r²SCAN predicts that tetragonal intermetallic BaSr₂Pt₂ (No. 127) has an interband ε2 averaged over 800–2500 nm of 22.

r²SCAN predicts that Ag5Au6Bi (Immm) has an interband ε2 averaged over 800–2500 nm of 60.